MgPdCuO4 (Imma), gold at the copper position (Au(Cu)), sublattice concentration 1/4 by PBEsol+DMFT -> maximum dynamically screened moment of a d shell in the paramagnetic state 0.916 μB, largest instantaneous d-electron local moment 0.970 μB
InCr3VTe8 (R3m), neutral chromium-on-tellurium antisite defect (Cr(Te)) (next to 3 Cr and 1 In), 26-atom simulation cell, with respect to the elemental phases by PET-OMat-S (machine-learned potential) -> formation energy 3.04 eV
Ba6PdAu2Ag (R3), neutral silver-on-gold antisite defect (Ag(Au)) (next to 6 Ba and 1 Pd), 30-atom simulation cell, with respect to the elemental phases by PBEsol -> formation energy 1.04 eV
BaCoAuP (P4/nmm) by SevenNet-l3i5 (machine-learned potential) -> bulk elastic modulus 62 GPa
BaCaSb (P4/nmm) by HSE06 -> theoretical bandgap 0.00 eV
LaSeO3F (P21/m), (010) surface, 14.7 Å film by HSE06 (remark: doubtful: the cells may differ in a second way, such as a distortion that only some of them made, so their differences needn't come from the stated change) -> surface energy 0.36 J/m^2
CuIrS2 (C2/m), (001) surface, 12.2 Å film by HSE06 -> valence band maximum below the vacuum level 5.50 eV
chalcopyrite CdSiAs2 (I-42d), Se substituting for Si, 1 in 10 by r2SCAN -> lattice parameter along the a axis 5.932 Å, unit-cell parameter c 11.09 Å, avg. dopant–NN distance (4 neighbors) 2.627 Å, atomic volume change ΔΩ/Ω_0 1.888 %